Computed values

According to PBE+D3(BJ), a two-dimensional (2D) nanosheet of monoclinic MnC₂O₆ [#14] (1 monolayer) has a cleavage energy of 0.10 J/m².
According to DFT-PBE, trigonal CdAl₂HfO₆ [#164] has a bulk modulus of 172 GPa.
According to SevenNet-l3i5 (machine-learned potential), a (100)-oriented surface of tetragonal silica (SiO₂) [#141] (t_film = 7.1 Å) has a surface energy of 0.97 J/m². In experiments on SiO2 (phase not stated), the mean surface energy is 0.287 J/m².
At the hybrid DFT (HSE06) level, a (100)-oriented surface of tetragonal ordered Hf₀.₅Ti₀.₅O₂ [#119] (t_film = 5.8 Å) shows an ionization potential of 7.67 eV.
According to DFT (LDA), monoclinic TiTa₂Al₉ [#12] has a volume of 15.3 Å³ per atom.
According to DFT (r2SCAN), a (010)-oriented surface of orthorhombic Zn₅S₃SeTe [#44] (t_film = 3.9 Å) has a computed smallest direct gap of 2.270 eV.
According to SevenNet-0 (machine-learned potential), monoclinic Pb₂GeSiO₈ [#12] has an energy of formation of -1.35 eV per atom.
At the RPBE level, a Zn-for-Mg substitution (next to 3 Ge and 9 Mg) in rhombohedral Mg₅Ge [#155] (1-in-20 replacement) (remark: doubtful: it includes the strain energy of another functional's geometry) shows a substitution energy of 0.02 eV.
At the DFT (LDA) level, neutral Ga on the Al site (6-fold site) in monoclinic GaAlO₃ [#8] (pure-element reservoirs, 30-atom supercell) (remark: doubtful: it includes the strain energy of another functional's geometry) shows a defect formation energy of 2.95 eV.
According to DFT-PBE, a Se-for-P substitution (site 5 of 6) in monoclinic In₄Ga₃P₆As [#8] (1-in-12 replacement) (remark: doubtful: it includes the strain energy of another functional's geometry) has a substitution energy of 0.21 eV.
According to r2SCAN+D3(BJ)-ATM, a neutral In-site vacancy in CuPt-ordered In₀.₅Ga₀.₅As (pure-element reservoirs, 28-atom supercell) has a defect formation energy of 3.45 eV.
At the PBE+D3(BJ) level, Sb substituting for W in WMoS2Se2 [P-6m2] (1 in 4) shows a substitution energy of 4.67 eV.
According to DFT-PBE, a (111)-cut slab of strontium fluoride (SrF₂) (thickness ~10 Å, H replacing the outermost F atoms) has an ionization potential of 5.57 eV.
At the DFT-PBEsol level, Ti7C2N5 [C2/m] shows a lattice constant a of 9.483 Å, a lattice constant b of 4.221 Å, a lattice constant c of 6.689 Å, a density of 5.377 g/cm³, a mean distance to the nearest neighbour of 2.101 Å and a β of the conventional cell of 98.07 °.
At the DFT-PBE level, monoclinic InGaSc₂O₆ [#8] shows an energy of formation of -2.56 eV per atom.
At the r2SCAN+SOC level, CuGaS2 [Pmn21] shows a density of states within about 0.4 eV of the Fermi level of 0.030 states/eV per atom.